Simulation summary

tetragonal RhAuPb4 (#97), uniaxial [110] strain of +1.6%, laterally clamped | PBEsol | mean distance to the closest neighbouring atom: 2.966 Å | shortest Au nearest-neighbour distance: 2.887 Å | distance from Au to its farthest first-shell neighbor: 3.017 Å
HfZrS4, 2D sheet, uniaxial Δa/a_0 = +2.4%, with a the shortest lattice vector | LDA | total energy per atom referenced to zero strain: 5.366 meV atom⁻¹ | uniaxial stress as force per unit width (positive for tension): 1.899 N/m
monoclinic copper(II) fluoride, under uniaxial strain of -4.5% in the [001] direction | r2SCAN (remark: not the ground state) | theoretical band gap: 0.76 eV
indium monosulfide, 2D sheet, uniaxial Δa/a_0 = +2.4% at fixed transverse dimensions, with a the shortest lattice vector | AM05 | electron effective mass m*: 0.23 m_e
trigonal Ga2AlP3 (#156), under uniaxial strain of +1% in the [0001] direction | GW (G0W0 from PBE) | theoretical band gap: 2.18 eV
rhombohedral potassium niobate | LDA | ρ: 4.808 g/cm³ | mean distance to the closest neighbouring atom: 2.071 Å | lattice parameter a: 5.600 Å | cell parameter along the c axis: 6.868 Å | average K-site bond length (6 nearest neighbors): 2.766 Å [experiment: KNbO3 (orthorhombic, Amm2): density 4.617 g/cm³]
Ca2AlTaO6 (P4/mmm) | HSE06@PBE | theoretical minimum direct band gap: 4.200 eV
monoclinic YScN2 (#12), under uniaxial strain of -0.8% in the [100] direction | PBEsol | lattice parameter a: 10.86 Å | lattice constant b: 3.310 Å | cell parameter along the c axis: 5.748 Å | ρ: 5.282 g/cm³ | mean distance to the closest neighbouring atom: 2.283 Å | shortest Y nearest-neighbour distance: 2.317 Å
tetragonal CaPbHfTiO6 (#112) | PBE | ΔE relative to the I-4 configuration: 8.318 meV atom⁻¹
MoWS6 (P4mm) | PBEsol | DOS near E_F (about ±0.2 eV): 0.260 states/eV per atom
Pt6AgIn (P4/mmm), +2% biaxial strain in the (110) plane, other dimensions held | r2SCAN | mean distance to the closest neighbouring atom: 2.834 Å | shortest Ag nearest-neighbour distance: 2.834 Å | distance from Ag to its farthest first-shell neighbor: 2.890 Å
ZnSnO3 (R32) | SevenNet-l3i5 (machine-learned potential) | lowest zone-center optical phonon frequency (negative if imaginary): 80.31 1/cm